{"formula": "InGa2AlAs4", "sg": "R3m", "xc": "HSE06+D3(BJ)", "calculated maximum gap around the Fermi energy [eV]": 0.828, "calculated energy gap between occupied and unoccupied states [eV]": 0.828}